Computed values

When Sc6GeTe3Se2 (C2/m) is calculated with MACE-MPA-0 (machine-learned potential), the ΔH_f is -1.30 eV per atom.

When TiTa3C3Si (R3m) is calculated with SG4 (remark: doubtful: it includes the strain energy of another functional's geometry), the ΔH_f is -0.67 eV per atom.

When La2YBiTe2 (Imm2) is calculated with PET-OMat-S (machine-learned potential), the ΔH_f is -1.34 eV per atom.

We ran GGA-PBEsol on La2Ni2O5 (Pbam) and found that its ΔH_f is -2.33 eV per atom.

We ran MACE-MPA-0 (machine-learned potential) on ScAuLiAl (F-43m) and found that its ΔH_f is -0.60 eV per atom.

We ran GGA-PBEsol on Ta5Nb5Mn2 (Pmm2) (Pmm2 order with 34% unlike pairs) and found that its ΔH_f is -0.02 eV per atom.

When BaIrGa2 (Cmcm) is calculated with BEEF-vdW (remark: doubtful: it includes the strain energy of another functional's geometry), the ΔH_f is -0.51 eV per atom.

When ZnAl2GeO6 (P-3m1) is calculated with r²SCAN+D3(BJ), the ΔH_f is -2.40 eV per atom.

We ran SevenNet-0 (machine-learned potential) on Ag2TiN2 (P-3m1) and found that its ΔH_f is -0.27 eV per atom.

When V2Ni5Pd5 (Pmmm) is calculated with GGA-PBEsol, the ΔH_f is -0.16 eV per atom.

We ran r2SCAN meta-GGA on Sc2Ti2ReAl3 (I-4m2) and found that its ΔH_f is -0.43 eV per atom.

When Ag2UO4 (Cmmm) is calculated with MACE-MPA-0 (machine-learned potential), the ΔH_f is -1.83 eV per atom.